When Sr3Al2Sn2 (Immm) (r2SCAN-relaxed structure, a < b < c) is calculated with HSE06 + Boltzmann transport with a constant relaxation time (remark: the same calculation in r2SCAN missed its lab check on Hall coefficients for a constant mean free path; a component's sign depends on the scattering that is assumed; so anisotropic that a polycrystal's value can lie far from the mean), the ordinary R_H at 295 K (H ∥ a, low-field limit, negative if electron-like) is 1.90 ×10⁻¹⁰ m³/C, the ordinary Hall effect (OHE) coefficient in a weak b-axis magnetic field at 295 K (negative for electrons) is 0.823 ×10⁻¹⁰ m³/C, the weak-field ordinary Hall constant at 295 K for a c-axis field (positive if hole-like) is 5.08 ×10⁻¹⁰ m³/C and the ordinary Hall effect (OHE) coefficient averaged over orientations at 295 K (weak field, negative for electrons) is 2.60 ×10⁻¹⁰ m³/C. We ran r2SCAN-D4//ωB97X-D3(BJ) on the reactant complex of the gas-phase protolysis MoH2Cp2 + HCl → MoHCp2Cl + H2 (singlet) (remark: not checked against measurements) and found that its relative enthalpy at 298 K (vs. separated reactants) is -37.0 kJ/mol. We ran r2SCAN on molybdenum (Im-3m) (uniaxial tension along [100] superimposed on a constant hydrostatic pressure of 4 GPa, other stress components relaxed, stress and strain relative to the hydrostatic state) and found that its volumetric strain at a tensile strain of 1% is 0.5 %, its volumetric strain at a tensile strain of 2.5% is 1.2 %, its volumetric strain at a tensile strain of 5% is 2.5 %, its volumetric strain at a tensile strain of 7.5% is 3.6 %, its volumetric strain at a tensile strain of 10% is 4.6 % and its volumetric strain at a tensile strain of 12.5% is 5.3 %. We ran rev-vdW-DF2 on Al(CH3)ClF* → Al(CH3)Cl* + F* on the Al-terminated Al3Ta(110) surface and found that its r(Al···F) of the scissile bond in the transition structure is 2.56 angstrom, its transition-state imaginary-mode wavenumber with immobile slab atoms, sign dropped is 98 1/cm, its net QTAIM charge on the adsorbate in the transition state is -1.17 e and its zero-point vibrational energy correction to the forward reaction barrier is -0.02 eV. We ran HSE06-D3(BJ)//r2SCAN+rVV10 on the reaction SiCl2(g) + H* → SiHCl2* (insertion in a surface bond) at a surface Si atom on H-terminated Si(001)-(2×1) with one subsurface Ge atom directly below the reaction site (surface cell area 2.36 nm²) (remark: not checked against measurements) and found that its E_ads of the unreacted molecule (negative = bound) is -0.93 eV and its reaction energy with the separated reactants as the zero of energy, to the product is -2.15 eV. When the point defect Sn_Al in sapphire (aluminum(III) oxide) (charge state -1) is calculated with PBEsol, the on-site force constant of Sn along the softest direction is 10.5 eV/Å², the on-site IFC of Sn (intermediate axis) is 19.9 eV/Å² and the Sn self-force constant along the stiffest principal axis is 19.9 eV/Å². When decomposition of adsorbed Co(CO)(NO) to adsorbed Co(CO) and adsorbed NO on Co/Si-terminated CoSi(100) is calculated with harmonic transition-state theory on r2SCAN+rVV10//rev-vdW-DF2 (remark: the same calculation in rev-vdW-DF2 missed its lab check on barriers; an earlier saddle may be higher; the slab's lower magnetic state isn't used), the log10 of the forward rate coefficient in s⁻¹ at 200 °C is 4.5, the log10 of the forward rate coefficient in s⁻¹ at 300 °C is 5.9 and the log10 of the forward rate coefficient in s⁻¹ at 400 °C is 7.0. We ran RPBE on rescaled PBEsol geometries on the (430) surface of NiAl (Pm-3m) (unreconstructed, vicinal to (110), second lowest-energy edge termination in PBEsol at midway chemical potentials, whose least coordinated atom is Ni with 8 neighbours, with 0.5 fewer Al atoms per period than the crystal and its terraces would have) (remark: not checked against measurements) and found that its E_surf (chemical potentials midway between the pure elements' limits) is 1.70 J m⁻². When the product complex of the gas-phase ligand exchange NiCl2 + AlH3 → NiHCl + AlH2Cl (triplet) is calculated with ωB97M-V//ωB97X-D3(BJ) (remark: not checked against measurements), the relative enthalpy at 298 K (vs. separated reactants) is -182.3 kJ/mol. We ran ωB97M-V//r2SCAN+rVV10 on the reaction Ru(tmm)(CO)3 → Ru(tmm)(CO)2* + CO (Ru(tmm)(CO)3 = tricarbonyl(trimethylenemethane)ruthenium) at a full inhibitor layer of aniline (bound by aniline → C6H6N* + H*; 1.4 per nm²), less one molecule per cell, on dried amorphous SiO2, with strained, exposed Si and 1.4 free OH per nm² (1.45 nm² cell) (remark: not checked against measurements; one patch of a glass that a learned potential made; the slab has a lower form) and found that its ΔE_rxn (separated reactants → adsorbed products) is 0.20 eV and its energy of the separated products relative to the separated reactants is 0.38 eV. We ran r2SCAN+rVV10 with PBEsol's Born charges and ε∞ on rutile-structured TiO2 with 1 magnesium substituted for titanium and 1 missing oxygen atom per 8 formula units (lowest-energy configuration found, (101) film epitaxially strained to IrO2, space group P1, ideal rutile axes, single domain at 0 K and constant strain) (remark: this method missed its lab check; for one orientation of the dopants; undoped rutile TiO2 comes out much too soft) and found that its isotropic average of the static dielectric tensor is 71.4, its static out-of-plane permittivity is 79.0, its static dielectric constant ε_0 in the a direction is 67.5, its ε_b(0) is 59.4 and its static dielectric constant along c is 87.5. We ran r2SCAN on the (Al_Hf–N_O) defect complex in m-hafnium(IV) oxide (lowest-energy configuration for each charge state) (remark: not checked against measurements) and found that its lowest eigenvalue of the elastic dipole tensor in charge state +2, with the Fermi level at the VBM (positive for lattice expansion) is -7.3 eV, its elastic dipole P_mid (intermediate eigenvalue, positive for outward expansion of the crystal), charge +2, E_F = VBM is 1.3 eV and its largest principal value of the elastic dipole tensor in charge state +2 with the Fermi level at the VBM (positive for lattice expansion) is 3.8 eV. When gaseous AlH2I⁺ (doublet, cation of: dihydridoiodoaluminium) is calculated with ωB97X-D3(BJ), the Al–H interatomic distance (central atom to ligand) is 1.554 angstrom, the Al–I distance is 2.630 angstrom, the hydrogen–aluminum–hydrogen angle is 148 deg and the hydrogen–aluminum–iodine angle is 106 deg. When the reaction cyclo[CH(CH2CH3)CH2CH2CH2CH2]* → cyclo[C(CH2CH3)CH2CH2CH2CH2]* + H* on Si-terminated IrSi(011) (axes b < a < c) is calculated with harmonic transition-state theory on rev-vdW-DF2 (remark: this method missed its lab check on barriers), the log10 of the forward rate coefficient in s⁻¹ at 200 °C is 0.9, the log10 of the forward rate coefficient in s⁻¹ at 300 °C is 2.9, the log10 of the forward rate coefficient in s⁻¹ at 400 °C is 4.3, the log10 of the reverse rate constant in s⁻¹ at 300 °C, per site at unit coverages is -0.2 and the log10 of the reaction probability per gas-surface collision at 300 °C is -8.3. We ran HSE06 on the (F_O–N_O) defect complex in wurtzite zinc monoxide (P63mc) (charge +1, spin 1/2, about Cs symmetry, nucleus: O with 4 Zn at 1.92 to 1.99 Å, 3.24 Å from the atom with the most spin, mean of 2 alike) and found that its smallest-magnitude principal value of the ¹⁷O hyperfine tensor is 0.88 MHz, its ¹⁷O principal hyperfine coupling constant (middle by magnitude) is 1.09 MHz, its oxygen-17 hyperfine interaction tensor eigenvalue farthest from zero is -5.89 MHz and its core spin-polarisation contribution to A_iso(¹⁷O) is 1.68 MHz. When the first intermediate in the aqueous oxidation of the Ge-H bond of GeF3-H by HO2⁻ (3 further explicit waters, etchant at 1 mol/L, multistep oxidation; at this point: adduct) is calculated with B3LYP-D4/C-PCM, the Ge–H_LG distance (LG: leaving group) is 1.519 angstrom, the length of the new Ge-O bond is 2.018 angstrom and the angle between the newly formed bond and the leaving-group bond is 88 deg.